DFT results

## rhombohedral NiPdF2 in #166
r2SCAN+U+rVV10 results
average QTAIM charge of Ni: 1.44 e
average QTAIM charge of Pd: 0.05 e
average QTAIM charge of F: -0.74 e

## tetragonal CaPd2CuAs in #129
r²SCAN results
mean atomic volume: 18 Å³/atom

## rhombohedral LaAuO2 in #166
r²SCAN results
electric field gradient Vzz at La: 27.3 ×10²¹ V/m²
asymmetry parameter of the electric field gradient at La: 0.00
abs(CQ) for La: 136 MHz
highest pure quadrupole resonance frequency of lanthanum: 29.1 MHz
electric field gradient Vzz at O: 9.46 ×10²¹ V/m²
asymmetry parameter of the electric field gradient at O: 0.00

## orthorhombic Hf4Fe3Rh in #47
r²SCAN results
DOS at the Fermi level (SOC included): 0.41 per eV per atom
cohesive energy including spin-orbit coupling: 5.74 eV/atom

## tetragonal Ca2Cu6As5 in #139
r²SCAN results
absorptive part ε2 of the interband dielectric function averaged from 800 to 2500 nm: 17

## TiBi4 in P4/mcc
r2SCAN+rVV10 results
shear modulus of elasticity: 18.6 GPa
Young's modulus (Y): 47.7 GPa
ν: 0.28
mass per unit volume: 10.1 g/cm3
bulk modulus under hydrostatic loading: 32.5 GPa
elastic anisotropy index Aᵁ: 1.0

## orthorhombic Y6Ir5Cu in #71, 193Ir Mössbauer spectroscopy
r²SCAN results
mean IS (vs. metallic Ir): 1.56 mm/s

## monoclinic ZnNiPuO6 in #15
HSE06 results
largest absolute integrated magnetization in any Pu atomic sphere: 1.34 Bohr magnetons
largest absolute integrated magnetization in any Ni atomic sphere: 0.89 Bohr magnetons
largest absolute integrated magnetization in any O atomic sphere: 0.19 Bohr magnetons

## orthorhombic HfMo3 in #71
r²SCAN results
interband ε2 at 3 eV: 22
interband ε2 at 5 eV: 16

## triclinic Ni2Ti3V(PO4)6 in #1
r2SCAN+U results
formation energy: -2.6 eV/atom

## cubic HfIrCu4 in #216
r²SCAN results
interband ε2 at 3 eV: 19
interband ε2 at 5 eV: 8.4

## rhombohedral La2RhAg in #160
r²SCAN results
4d orbital population per Ag atom (occupied states): 9.8
band center ε_4d − EF of occupied Ag states: -5.04 eV

## rhombohedral CsK2ScCl6 in #146
r2SCAN+rVV10 results
mean atomic volume: 33 Å³/atom

## AgSnO(PO4) in C2/c
r²SCAN results
elastic stiffness constant C11: 135 GPa
elastic stiffness constant C12: 80.7 GPa
elastic stiffness constant C13: 62.5 GPa
elastic stiffness constant C22: 276 GPa
elastic stiffness constant C23: 94.6 GPa
elastic stiffness constant C33: 193 GPa

## trigonal Ba3BiSc2O9 in #164
r²SCAN results
average QTAIM charge of Ba: 1.59 e
average QTAIM charge of Bi: 2.62 e
average QTAIM charge of Sc: 2.09 e
average QTAIM charge of O: -1.28 e

## Rb6I3Br2Cl in C2/m
HSE06 results
calculated direct band gap: 4.87 eV
calculated band gap including spin-orbit coupling: 4.54 eV
calculated lowest direct bandgap including spin-orbit interaction: 4.54 eV